Crystal	Space group	System	Method	d(Al–Al) (most elongated Al–Al bond, tensile strain ε = 12.5%) [Å]	d(Al–Al) (most elongated Al–Al bond, tensile strain ε = 15%) [Å]	d(Al–Al) (most elongated Al–Al bond, tensile strain ε = 17.5%) [Å]
Al	No. 225	relaxed [111] tensile loading at a fixed hydrostatic pressure of 8 GPa, with the pressurized crystal as the stress and strain reference	r²SCAN	2.967	3.013	3.059